First-principles data

Compound; Space group; System; Functional; Remark; Result
β-Si3N4(0001) with 6.0 × 10^14 cm⁻² NH2 and 6.0 × 10^14 cm⁻² NH; -; "etch step (*N)2GeF2 + HF(g) → (*N)GeF3···*NH (HF adding across the Ge-N back bond; once the site has reacted with 1 HF; Ge in place of the reacting Si atom; the site also has a dative bond to *NH2), 1.50 nm² cell"; rev-vdW-DF2//r2SCAN+rVV10; r2SCAN+rVV10 missed its lab check on barriers; "activation barrier relative to the adsorbed state 0.75 eV; transition-state energy relative to the separated reactants -0.12 eV; reverse activation barrier, Ea,rev 0.35 eV"
Si2Cl6 adsorbed on Si-terminated tetragonal MoSi2(112) precovered with 1.8 C6H6 per nm²; -; 1.65 nm² cell; r2SCAN+rVV10//rev-vdW-DF2; the same calculation in rev-vdW-DF2 missed its lab check on clean surfaces; adsorption energy E_ads (negative = bound) -0.74 eV
H-terminated Si(110) (apart from the reaction site); -; band of the Si-H stretch of SiH bonded to three Si (2 modes per cell) beside the reacting site before the step AsH3(g) → AsH2* + H* (at two bonded surface atoms (bare Ge and bare Ge)), 1.3 nm² cell; DFT (PBEsol); not checked against measurements; out-of-plane IR intensity per cell 18 km/mol
α-quartz silicon dioxide; P3221; complex of the Na interstitial and substitutional Zr on the Si site, charge 0, spin 1/2, about C1 symmetry, nucleus: Zr with 4 O at 1.97 to 2.06 Å, part of the defect and with the most spin; r2SCAN on HSE06 geometries; "hardly checked against measurements for such a metal; this charge is never the stable one; much of the isotropic part may be the PAW potential's error; the isotropic part is numerically unsure by about 3 MHz; the orbital term is left out, and may be large; the isotropic part lacks core polarization; in a test radical the isotropic part was over 25% off the all-electron value"; ⁹¹Zr isotropic hyperfine coupling constant -200 MHz
clean GaAs(110); -; reaction Te (adatom) + As (top layer) → Te (top layer) + As (adatom) (incorporation of an adatom), 1.35 nm² cell; rev-vdW-DF2//r2SCAN+rVV10; not checked against measurements; energy change on incorporation (negative if favorable) 0.07 eV
Nb3Al; Pm-3n; free-standing 1.09 nm thick (111) film, 15 atomic layers, both faces Al-terminated; r2SCAN meta-GGA; this method missed its lab check on elements' work functions; WF 3.98 eV
clean (110) surface of molybdenum; -; "band of the rock of CH3 bonded to C (mixed with the twist of CH2 bonded to C and three Mo; the lower in wavenumber of 2 such; one mode per cell) at the reacting site before the step Et* → CH2=CH2* + H* (earlier: Et is adsorbed alone), 1.1 nm² cell"; rev-vdW-DF2; such values missed their lab check in r2SCAN+rVV10; harmonic frequency 924 cm-1
rhodium monosilicide; Pnma; vacancy-assisted Ta migration, on Rh's site, paired with a vacancy of Rh, axes b < a < c, rich limits set by the pure elements or spontaneous vacancies, ignoring other compounds; PBEsol on r2SCAN geometries; "the same calculation in r2SCAN missed its lab check; may not be converged with the cell's size; an upper bound; diffusion in real samples may be far faster"; "Q with thermal equilibrium vacancies (Rh-rich limit) 5.36 eV; Q with thermal equilibrium vacancies (Si-rich limit) 3.59 eV"
monoclinic zirconium oxide; -; complex of substitutional Hf on the Zr site and substitutional F on the O site, charge 0, spin 1/2, on the O site with 3 Zr at a mean 2.09 Å, about C1 symmetry, nucleus: Hf with 6 O at 2.04 to 2.24 Å and 1 F at 2.12 Å, part of the defect, 4.18 Å from the atom with the most spin; HSE06 hybrid DFT; -; "atomic spin population (Voronoi partitioning) 0.002 electrons; d-orbital spin population in the atom's PAW sphere 0.002 electrons"
amorphous indium gallium zinc oxide with an atomic ratio of In:Ga:Zn = 3:2:1; -; "O atom (neighbours Ga at 1.91 Å (which has 5 O), In at 2.06 Å (6 O), In at 2.18 Å (6 O), In at 2.32 Å (6 O); 2.36 Å from the defect) at an O vacancy (charge +2; the missing O was bonded to 3 In and 1 Zn; nearest metals In at 2.3 Å, In at 2.3 Å, Zn at 2.5 Å, In at 2.5 Å and Ga at 3.4 Å)"; r2SCAN meta-GGA; "not checked against measurements; a learned potential made the glass; includes a lasting rearrangement of the glass; without the cell's charged background, about 0.2 eV higher per unit of positive charge; with the core hole its sign may differ"; "initial-state O 1s core-level binding energy shift relative to the O average in the defect-free film 0.08 eV; O 1s BE shift (initial state only, same atom, defective minus pristine) 0.35 eV"
TiN(111) with a complete NH monolayer at the would-be N positions; -; "O atom (in C9H21O3Ti; bonded to C and Ti; accepting an H bond from N; one of 3 alike) of the adsorbed product of the step N-H* + Ti(OiPr)4 → N-Ti(OiPr)3* + iPrOH, coverage 1.08 per nm²"; PBEsol ΔSCF on r2SCAN+rVV10 geometries; "its lab check passed, but had no case like this; an idealized termination; the product may have lower forms; the hole is probably overscreened in this small cell"; O 1s BE (vs. EF, one-point calibration to experiment) 532.10 eV
monoclinic HfO2; P21/c; Ta on Hf's site next to interstitial H, net spin 0 μB at charge +2 and 1 μB at charge +1, in a metastable form at charge +1; HSE06 hybrid DFT; "one charge is never the lowest (negative U); the pair isn't bound at some charges; from an extrapolated curve; such barriers missed their lab check, and real ones can be far lower"; ΔEb for electron capture, q = +2 (classical, from potential energy curves along the configuration coordinate) 0.08 eV
adsorbed CH3CH(CH3)NCCH3 → adsorbed CH3C(CH3)NCCH3 + adsorbed H on θ-CuAl2(101) with Al/Cu termination; -; -; RPBE//rev-vdW-DF2; not checked against measurements; ΔEr (each adsorbed species calculated separately) 0.77 eV
CuAu-I ordered In0.5Ga0.5As; -; complex of an In vacancy and substitutional Si on the In site, In and Ga in alternate (001) planes (the real alloy is mostly random), charge -2; r2SCAN meta-GGA; "such values missed their lab check; one k-point can split like atoms by about 0.3 eV"; "defect-induced change in the 3d binding energy of one arsenic atom 1.2 Å from the center of the defect (initial-state model, relative to the perfect crystal) -0.53 eV; defect-induced change in the 3d binding energy of one arsenic atom 3.0 Å from the center of the defect (initial-state model, relative to the perfect crystal) -0.88 eV; defect-induced change in the 3d binding energy of one arsenic atom 3.1 Å from the center of the defect (initial-state model, relative to the perfect crystal) -0.91 eV; initial-state contribution to the As 3d XPS binding-energy shift from the pristine crystal, averaged over 2 atoms 3.2 Å from the defect centre -0.03 eV; defect-induced change in the 3d binding energy of one arsenic atom 4.0 Å from the center of the defect (initial-state model, relative to the perfect crystal) -0.93 eV; defect-induced change in the 3d binding energy of one arsenic atom 4.3 Å from the center of the defect (initial-state model, relative to the perfect crystal) 0.09 eV"
diamond-cubic germanium; -; Mn substitutional, at the measured lattice, charge -1, spin 2, about Cs symmetry, nucleus: Ge with 4 Ge at 2.43 to 2.45 Å, 4.04 Å from the atom with the most spin; HSE06 hybrid DFT; the isotropic part lacks core polarization; "principal HFCC A(⁷³Ge), smallest in magnitude -3.40 MHz; germanium-73 hyperfine tensor eigenvalue with the middle absolute value -3.62 MHz; largest-magnitude principal value of the ⁷³Ge hyperfine tensor -4.00 MHz"
an extra Mn atom in porous organosilicate glass (SiCOH) with two methyl groups to three Si; -; Fermi level at mid-gap; HSE06 on r2SCAN geometries; "not checked against measurements; the glass is a bond-switching model; a higher charge may be more stable; no lower charge was tried"; equilibrium charge state 1 e
amorphous indium gallium zinc oxide with an atomic ratio of In:Ga:Zn = 1:3:6; -; Zn atom (bonded to 5 O at 1.87 to 2.41 Å), defect-free, quenched sample 8; LAK on r2SCAN geometries; "such values missed their lab check; a learned potential made the glass"; C_Q(⁶⁷Zn) -30.9 MHz
a-SiO_x with x = 1.75 (simulation cell: Si40O70); -; one NH3 molecule; r2SCAN on r2SCAN+rVV10 geometries; "not checked against measurements; the glass is a bond-switching model; in some cells a lower path may be missing"; "median permeation activation energy EP (5 cells, maximum along the most favorable pathway through the glass, measured from the free gas) 0.66 eV; activation energy for diffusion, from the most stable site to the top of the easiest path through the glass (median of 5 cells) 1.10 eV"
wurtzite gallium(III) nitride; P63mc; complex of substitutional Fe on the Ga site and substitutional As on the N site, charge +2, spin 5/2, about Cs symmetry; r2SCAN on HSE06 geometries; "a state with opposed spins is lower; not HSE06's ground state; not a gapped ground state in this method"; "net spin magnetization summed over all As sites 0.14 electrons; net spin magnetization summed over all Fe sites 3.43 electrons; net spin magnetization summed over all Ga sites 0.16 electrons; net spin magnetization summed over all N sites 1.27 electrons"
t-ZrO2 (101) slab in vacuum (P42/nmc, 6 cation layers); -; indexed on a 3.6 × 3.6 × 5.2 Å cell, bare, doped with 2 Sc for Zr and 1 O vacancy per 45 Å² cell, dopants in the middle layers; PBEsol on r2SCAN+rVV10 geometries; "not checked against measurements; the doped film is only metastable; includes a rearrangement of a face"; "solution energy of Sc taking up bixbyite Sc2O3 and giving off monoclinic ZrO2 0.449 eV per Sc; absolute change in vacuum-level offset upon doping 0.33 eV"
bare GaAs(110); -; "surface As atom (bonded to H and 3 Ga; 0.4 Å below the adsorbate-free surface's top heavy atom) beside the adsorbed product of the step H2S → SH* + H* (H2S dissociates at a bond to H), coverage 0.74 per nm²"; r2SCAN ΔSCF on r2SCAN+rVV10 geometries; "its lab check passed, but had no case like this; its calibration, in a metal, may not carry over; the product may have lower forms"; As 3d5/2 BE (vs. E_vac of the adsorbate-free surface, one-point calibration to experiment) 46.32 eV
nickel monosilicide; Pnma; suspended (010)-oriented film, 3 nm in thickness,, 18 atomic layers, with 3.5 H atoms/nm² adsorbed in an ordered layer on the top face, 300 K, current along [100]; PBEsol on rescaled r2SCAN geometries; not checked against measurements; "width-normalised Sharvin conductance GSh/W 20.1 G₀/nm; specific ballistic conductance Gb/A 0.520 ×10¹⁵ S/m²; per-area ballistic conductance ratio (G/A)/(G/A)_bulk 0.795; relative conductivity σ/σ_bulk (constant-τ approximation, same τ for both) 0.631; fraction of the adsorbate-free film's ballistic conductance along the same lattice direction 0.900"
tetragonal (P42/nmc) phase of ZrO2 doped with Er on 6.25% of cation sites, with 1.56% of the O sites vacant for charge compensation; -; clamped to the polar phase's (111) plane at 0% biaxial strain, in its own lowest orientation, one quasi-random Zr30Er2O63 cell; r2SCAN meta-GGA; the same calculation in r2SCAN+rVV10 missed its lab check; total energy relative to the ferroelectric orthorhombic (Pca2_1) film 6.1 meV per formula unit
clean (111) surface of platinum; -; "O atom (in C3NiO3; bonded to C; O-C 1.13 Å) of the adsorbed product of the step Ni(CO)4 → Ni(CO)3* + CO*, coverage 0.94 per nm²"; PBEsol ΔSCF on r2SCAN+rVV10 geometries; "its lab check passed, but had no case like this; the program warned about the relaxation's electronic state; the product may have lower forms; a charge-transfer final state, so the main line may lie higher"; O 1s BE (vs. EF, one-point calibration to experiment) 532.70 eV
Hf; P63/mmc; dissolved Mo; optB86b-vdW on r2SCAN geometries; the same calculation in r2SCAN missed its lab check on differences between solutes; equilibrium Ea for diffusion via vacancies, from the ground-state site 2.81 eV
2H-aluminium nitride; -; complex of substitutional Sc on the Al site and substitutional Be on the Al site, charge +1, spin 1, about C1 symmetry, nucleus: Sc with 4 N at 2.02 to 2.14 Å, part of the defect, 3.77 Å from the atom with the most spin; DD-PBE0 on HSE06 geometries; -; atomic spin population (Voronoi partitioning) 0.063 electrons
oxygen vacancy near the a-HfO2/a-Al2O3 interface; -; 4.1 Å into the amorphous HfO2 from interface 1, at a site bonded to 3 Hf; HSE06 hybrid DFT; "one site in one model; not converged with the cell's size; a lower structure may be missing; this method missed its lab check"; effective Hubbard correlation energy U of the defect at charge +1 0.18 eV
amorphous In-Ga-Zn oxide (In:Ga:Zn = 4:1:1); -; "O atom (neighbours Ga at 1.83 Å (which has 4 O), Zn at 1.95 Å (4 O), In at 2.08 Å (6 O); 1.52 Å from the defect) at an O vacancy (charge +2; the missing O was bonded to 2 In and 1 Ga; nearest metals Ga at 2.2 Å, In at 2.3 Å, In at 2.4 Å, Zn at 3.0 Å and In at 3.0 Å)"; r2SCAN meta-GGA; "not checked against measurements; a learned potential made the glass; includes a lasting rearrangement of the glass; without the cell's charged background, about 0.2 eV higher per unit of positive charge; with the core hole its sign may differ"; "initial-state O 1s core-level binding energy shift relative to the O average in the defect-free film 0.36 eV; O 1s BE shift (initial state only, same atom, defective minus pristine) 0.70 eV"
shorted MIM capacitor with a wurtzite Al0.67Sc0.33N(0001) dielectric and Mo(110) electrodes; -; 8 cation planes thick, ordered alloy with zigzag chains of the rarer cation, bcc Mo strained to fit the film, abrupt single-domain model, with Hf in place of all the outermost cations at its top interface, polarized toward the top interface; TASK on r2SCAN+rVV10 geometries; not checked against measurements; electron barrier shift ΔΦe at the upper interface (nonstoichiometric minus stoichiometric) -0.39 eV
SiHI2 adsorbed on F-precovered (16.3 nm⁻²) Si-terminated NbSi2(10-12); -; 1.53 nm² cell; optB88-vdW//rev-vdW-DF2; "the same calculation in rev-vdW-DF2 missed its lab check on clean surfaces; the surface itself rearranges; the layer rearranges into a lower form than its reference; the layer has a lower arrangement that the search missed; may include a further rebuilding of the surface"; E_form (ref. HI(g), SiH4(g), H2(g)) -2.46 eV
missing O atom near the interface of a SiO2 film on Si(110); -; 4.3 Å into the amorphous SiO2 from interface 1, at a site bonded to 2 Si; TASK; "one site in one model; the same calculation in HSE06 missed its lab check"; effective Hubbard correlation energy U of the defect at charge +1 -2.44 eV
aluminum at the coincidence-lattice interface of copper (111) with the oxygen-terminated (0001) face of α-phase Al2O3; -; one solute atom per 0.72 nm², matched at 13:4 surface cells, rotated by 13.9°, Al2O3 strained by -4.2% and -4.2%; r2SCAN meta-GGA; "not checked against measurements; an idealized interface, with no sites tried inside the Al2O3; a lower, rearranged form isn't counted; the host has moments that may be an artifact; the fracture surfaces are metastable; the conductor would break within itself first; the bare oxygen-rich face may have a lower form"; E_seg^FS, solute from a bulk substitutional site in Cu to the Cu fracture surface (negative = binding) -1.05 eV